Q: What does LAK on r2SCAN geometries give for a Zn atom (bonded to 4 O; 3.83 Å from the defect) at an O vacancy holding one H (charge +1; as H on metal; the missing O was bonded to 2 In and 2 Ga; nearest metals Ga at 1.8 Å, In at 2.1 Å, Ga at 2.3 Å, In at 2.5 Å and In at 3.6 Å) in amorphous InGaZnO₄ cooled from the melt at 270 K/ps (remark: such values missed their lab check; a learned potential made the glass)?
A: The zinc-67 quadrupolar coupling C_Q is 17.5 MHz.